We ran r2SCAN meta-GGA on a sheet of 2H-CdI2 (space group P-3m1) (2 layers) and found that its ionization potential is 6.6 eV.

When the (11-20) surface of K4ZnSb2 (space group R-3m) (8.9 Å film) is calculated with r2SCAN meta-GGA, the ionization potential is 3.1 eV.

When the Cd$_{6}$SSe$_{5}$(10$\bar{1}$0) surface (space group P31m, #157) (thickness t = 6.4 Å) is calculated with HSE06 hybrid DFT, the ionization potential is 6.4 eV.

When the KICl$_{2}$(11$\bar{2}$0) surface (space group P6$_{3}$/mmc, #194) (thickness t = 7.5 Å) is calculated with HSE06 hybrid DFT, the ionization potential is 6.5 eV.

We ran optPBE-vdW on the HgGa$_{4}$Sb$_{4}$Te(11$\bar{2}$0) surface (space group R3m, #160) (thickness t = 6.5 Å) and found that its ionization potential is 4.9 eV.

When the BaAgInP$_{2}$(001) surface (space group C2/m, #12) (thickness t = 9.1 Å) is calculated with DFT (PBEsol), the ionization potential is 3.1 eV.

When the Na$_{2}$CdSiSe$_{4}$(100) surface (space group I$\bar{4}$, #82) (thickness t = 13.4 Å) is calculated with HSE06 hybrid DFT, the ionization potential is 6.3 eV.

We ran HSE06 hybrid DFT on the ordered Mg$_{0.25}$Cd$_{0.5}$Hg$_{0.25}$Te(11$\bar{2}$0) surface (space group P3m1, #156) (thickness t = 6.9 Å) and found that its ionization potential is 5.9 eV.

When the Sc$_{2}$Se$_{2}$Te(100) surface (space group Immm, #71) (thickness t = 7.8 Å) is calculated with DFT-LDA, the ionization potential is 5.1 eV.

When a 2D sheet of ordered In$_{0.25}$Ga$_{0.75}$Se$_{0.875}$S$_{0.125}$ is calculated with PBEsol+D3(BJ) (remark: doubtful), the ionization potential is 5.5 eV.

When the MnPbTeO$_{6}$(11$\bar{2}$0) surface (space group P312, #149) (thickness t = 10.2 Å) is calculated with r2SCAN+rVV10 (remark: not the ground state), the ionization potential is 6.6 eV.

When a sheet of CaOBr (space group C2/m) (1 layer) is calculated with r2SCAN meta-GGA, the ionization potential is 7.8 eV.

When the Rb$_{2}$OsO$_{4}$(101) surface (space group I$\bar{4}$2m, #121) (thickness t = 5.1 Å) is calculated with DFT (PBEsol), the ionization potential is 3.8 eV.

When the Rb$_{2}$AgCl$_{7}$(010) surface (space group C2/m, #12) (thickness t = 13.7 Å) is calculated with r2SCAN meta-GGA, the ionization potential is 7.2 eV.

When the ordered In$_{0.6}$Al$_{0.4}$P$_{0.8}$Sb$_{0.2}$(11$\bar{2}$0) surface (space group R3m, #160) (thickness t = 6.2 Å) is calculated with r2SCAN meta-GGA, the ionization potential is 5.3 eV.

We ran DFT (PBEsol) on the Mg$_{2}$Pb$_{2}$SnS$_{5}$(11$\bar{2}$0) surface (space group R$\bar{3}$m, #166) (thickness t = 7.9 Å) and found that its ionization potential is 4.9 eV.

We ran HISS on the Zn$_{3}$S$_{2}$Te(11$\bar{2}$0) surface (space group P3m1, #156) (thickness t = 5.9 Å) and found that its ionization potential is 6.4 eV.

When a 2D sheet of LaH$_{2}$Cl (space group R$\bar{3}$m, #166) (1 monolayer) is calculated with HSE06+D3, the ionization potential is 6.6 eV.

When the CoPSe(010) surface (space group Pca2$_{1}$, #29) (thickness t = 11.1 Å) is calculated with TM, the ionization potential is 5.3 eV.

When the AgGaOS(001) surface (space group P2$_{1}$/c, #14) (thickness t = 11.6 Å) is calculated with DFT (PBEsol), the ionization potential is 6.1 eV.

When the CaAuBi(110) surface (space group F$\bar{4}$3m, #216) (thickness t = 9.7 Å) is calculated with r2SCAN+SOC, the ionization potential is 3.5 eV.

We ran DFT (PBEsol) on the (11-20) surface of La2LuScO6 (space group P3m1) (3.7 Å film) and found that its ionization potential is 4.0 eV.

We ran DFT (PBEsol) on the Al$_{2}$NP(010) surface (space group Cm, #8) (thickness t = 5.2 Å) and found that its ionization potential is 5.4 eV.

We ran N12 on the (100) surface of Zn3Se2Te (space group I-4m2) (4.1 Å film) and found that its ionization potential is 5.2 eV.